Compound & System & Functional & Remark & Forward barrier E$_a$,fwd, referenced to the adsorbed reactant [eV] \\
\hline
CoH(PF$_3$)$_2$* dissociation into CoH(PF$_3$)* and PF$_3$* on the Co/Si-terminated CoSi$_2$(110) surface & - & r2SCAN+rVV10//rev-vdW-DF2 & the same calculation in rev-vdW-DF2 missed its lab check & 0.83 \\
surface step Ru(CO)$_4$(ads) → Ru(CO)$_3$(ads) + CO(ads) on RuSi(110) (CsCl type, Ru/Si termination) with 14.4 preadsorbed Si per nm² & A = 0.97 nm² & RPBE//rev-vdW-DF2 & an adsorbed state may be short-lived & 0.61 \\
the reaction Ir(MeCp)(cod)* → Ir(cyclo[C(CH2)CHCHCHCH])(cod)* + H* on Ir(211) precovered with 7.7 O per nm² & 1.82 nm² cell, cod: 1,5-cyclooctadiene & RPBE//rev-vdW-DF2 & an adsorbed state may be short-lived & 3.03 \\
SiFI* → SiF* + I* elementary reaction on Si-terminated ZrSi$_2$ ((021) facet, axes c < a < b) & - & rev-vdW-DF2 & this method missed its lab check & 0.20 \\